At the r2SCAN meta-GGA level, a (10-10) slab of BeZn2STe2 in P6_3mc, No. 186 (10.4 Å slab) shows an E_vac − E_CBM of 3.46 eV.
According to r2SCAN meta-GGA, a La_Ba center in BaPdNiZn in R3m, No. 160 (sublattice concentration 1/8) has a lattice parameter a of 4.341 angstrom, a unit-cell edge length c of 16.09 angstrom, an average bond length at the dopant site (14 nearest neighbors) of 3.396 angstrom and a change in cell volume per atom of -1.868 %.
According to HSE12, a (100) slab of SrPdCuGe2 in I-4m2, No. 119 (8.6 Å slab) has a theoretical band-gap energy of 0.00 eV.
At the DFT-LDA level, a neutral V_Sr center in SrMg5 in P4/mmm, No. 123 (54 atoms per supercell) shows an average DOS within approximately ±0.4 eV of the Fermi level of 0.527 states/eV per atom.
At the DFT (PBEsol) level, ZrPtNi2Pd2 in Imm2 shows an E_form of -0.47 eV atom⁻¹.
At the r2SCAN meta-GGA level, Fe4PtNi in Pmmm, No. 47 (remark: doubtful: it relaxed to a cell whose proportions differ from the given one's by over 8%) shows an E_form of -0.12 eV atom⁻¹.
According to DFT (PBEsol), Sb substituting for Nb in WC-type NbN in P-6m2 (1 in 18) has an average DOS within approximately ±0.4 eV of the Fermi level of 0.099 states/eV per atom.
According to r2SCAN meta-GGA, the (100) surface of orthorhombic LuFeO3 in Pnma (5.5 Å film) has an IP of 4.77 eV.
At the PET-OMat-S (machine-learned potential) level, Sc substituting for Al in beta1-Cu3Al in Fm-3m (1 in 8) shows a substitution energy E_sub of 0.46 eV.
At the r2SCAN meta-GGA level, Mn2FePdNi8 in Amm2 shows a lattice parameter a of 3.551 angstrom, a lattice constant b of 5.084 angstrom and a unit-cell edge length c of 15.28 angstrom.
At the HSE06 hybrid DFT level, a Ge_Ga center (site 2 of 2) in BaGa4O7 in Pmn2_1, No. 31 (sublattice concentration 1/16) shows a theoretical largest energy gap near the Fermi level of 4.340 eV and a theoretical energy gap between occupied and unoccupied states of 0.000 eV.
At the DFT (PBEsol) level, As substituting for Se (site 1 of 5) in a sheet of Ga8Te3Se5 (6.67% As) (remark: doubtful) shows an E_vac − E_CBM of 5.35 eV.